Computed values

Cd12Se9TeS2 (Cm) was studied in DFT (LDA) (remark: doubtful: it includes the strain energy of another functional's geometry), where its mixing enthalpy with respect to Cm Cd4Se3Te and Cm Cd4Se3S equals -2.874 meV/atom.